First-principles data

anatase TiO2, F–N defect pair (F_O–N_O), charge 0, atom: Ti with 4 O at 1.82 to 2.09 Å, 1 N at 1.91 Å and 1 F at 2.08 Å, 1.9 Å from the defect by r2SCAN ΔSCF (remark: such values missed their lab check, which had only other elements) -> ΔEB(Ti 2p) relative to the perfect crystal -0.69 eV, initial-state term of ΔEB(Ti 2p) (defective minus perfect crystal) -0.61 eV, final-state contribution to the Ti 2p core-level shift relative to the perfect crystal -0.08 eV
monoclinic HfO2(010) between TiN(001) electrodes, Ti atom (bonded to 5 N at 2.05 to 2.13 Å and 1 O at 2.12 Å; bonded to the added O; 2.2 Å into the electrode from the electrode's outer plane) at O on N's site (in the electrode's outer plane) in a stack by PBEsol ΔSCF on r2SCAN geometries (remark: atoms' shifts narrowly missed their lab check; one small model of the interface; the stack has a lower, rebuilt form) -> change in the same atom's Ti 2p binding energy on introducing the defect 0.10 eV, initial-state part of the defect-induced Ti 2p BE shift (same atom, with vs. without the defect) 0.14 eV, core-hole screening contribution to the Ti 2p shift with respect to the same atom in the absence of the defect -0.04 eV
(010)-oriented monoclinic ZrO2 between two (001)-oriented TiN electrodes with O added at an areal density of 5.5 nm⁻², Ti atom (bonded to 2 O at 1.81 to 2.21 Å and 4 N at 2.06 to 2.22 Å; 2.2 Å from the defect's centre; in the electrode's outer plane) at an N vacancy (in the electrode's outer plane) in a stack by r2SCAN ΔSCF (remark: atoms' shifts narrowly missed their lab check; one small model of the interface; includes a wider rearrangement of the stack; atoms move off their sites) -> change in the same atom's Ti 2p binding energy on introducing the defect -0.53 eV